Relaxed structures from a DFT study of the gas-phase ligand exchange Ru(CH2CHCH2)2(cod) + BH3 → RuH(CH2CHCH2)(cod) + BH2CH2CHCH2; cod: 1,5-cyclooctadiene

They can include metastable forms and fragments. Learned potentials proposed many of the starting structures.

A free molecule (11 C, 18 H and 1 Ru atoms, singlet), relaxed in ωB97X-D3(BJ):
30
pbc="F F F"
Ru -0.27 0.772 0.444
C 0.374 2.486 1.576
H 0.985 2.45 2.483
H 0.779 3.133 0.782
C -1.037 2.338 1.682
H -1.455 2.018 2.643
C -1.856 2.23 0.529
H -2.92 2.001 0.642
H -1.613 2.842 -0.355
C 1.694 0.157 -0.217
H 2.407 0.927 0.101
C 1.291 -0.772 0.743
H 1.692 -0.63 1.751
C 0.791 -2.177 0.436
H 1.282 -2.548 -0.477
H 1.118 -2.852 1.242
C -0.743 -2.265 0.301
H -1.02 -3.131 -0.329
H -1.181 -2.456 1.293
C -1.375 -1 -0.24
H -2.421 -0.85 0.046
C -0.901 -0.293 -1.347
H -1.609 0.38 -1.845
C 0.301 -0.719 -2.181
H 0.401 -1.814 -2.161
H 0.116 -0.458 -3.235
C 1.608 -0.045 -1.72
H 2.485 -0.614 -2.082
H 1.683 0.949 -2.194
H -0.607 -0.058 1.688

The products' complex (1 B, 14 C, 25 H and 1 Ru atoms, singlet), relaxed in ωB97X-D3(BJ):
41
pbc="F F F"
Ru -0.177 0.053 -0.11
C 0.024 2.373 4.23
H 0.689 3.042 4.783
H -0.905 2.806 3.838
C 0.317 1.081 4.053
H 1.257 0.695 4.471
C -0.503 0.095 3.271
H -1.476 0.543 3.017
H -0.708 -0.788 3.904
C -0.51 2.108 -0.779
H -0.982 2.142 -1.764
H 0.317 2.814 -0.657
C -1.307 1.837 0.375
H -1 2.244 1.343
C -2.234 0.785 0.341
H -2.813 0.585 -0.564
H -2.704 0.467 1.274
C -0.94 -0.379 -2.144
H -1.832 0.232 -2.307
C -1.103 -1.505 -1.333
H -2.103 -1.685 -0.924
C -0.206 -2.727 -1.359
H -0.479 -3.366 -2.22
H -0.421 -3.317 -0.455
C 1.289 -2.377 -1.386
H 1.86 -3.2 -0.929
H 1.656 -2.301 -2.421
C 1.601 -1.088 -0.634
H 2.182 -1.213 0.283
C 1.664 0.175 -1.248
H 2.3 0.925 -0.765
C 1.409 0.428 -2.72
H 1.327 1.516 -2.866
H 2.284 0.104 -3.314
C 0.127 -0.25 -3.225
H -0.289 0.332 -4.062
H 0.347 -1.244 -3.64
B 0.336 -0.407 2.002
H -0.373 -1.171 1.129
H 1.347 -1.005 2.289
H 0.73 0.641 1.222

An intermediate (1 B, 14 C, 25 H and 1 Ru atoms, singlet), relaxed in ωB97X-D3(BJ):
41
pbc="F F F"
Ru -0.513 -0.086 -0.148
C -1.73 -1.924 0.169
H -1.149 -2.799 -0.123
H -2.265 -2.045 1.117
C -2.335 -1.092 -0.809
H -3.24 -0.548 -0.52
C -1.653 -0.655 -1.959
H -2.105 0.144 -2.553
H -1.001 -1.329 -2.521
C -1.332 3 -0.055
H -1.981 3.802 -0.433
H -0.835 3.343 0.865
C -2.107 1.76 0.194
H -2.862 1.517 -0.562
C -1.984 0.949 1.297
H -1.418 1.313 2.158
H -2.718 0.169 1.505
C 0.926 -1.666 -0.795
H 0.37 -2.342 -1.449
C 1.334 -0.463 -1.354
H 1.05 -0.261 -2.391
C 2.482 0.374 -0.832
H 3.435 -0.107 -1.123
H 2.45 1.344 -1.345
C 2.424 0.601 0.688
H 3.04 -0.143 1.217
H 2.873 1.578 0.916
C 1.008 0.573 1.258
H 0.675 1.524 1.684
C 0.408 -0.601 1.753
H -0.33 -0.491 2.552
C 1.062 -1.967 1.734
H 1.84 -2.02 2.519
H 0.298 -2.708 2.014
C 1.65 -2.334 0.365
H 2.717 -2.07 0.317
H 1.608 -3.425 0.227
B -0.295 2.487 -1.189
H -0.767 2.389 -2.301
H 0.155 1.24 -0.953
H 0.818 2.968 -1.132
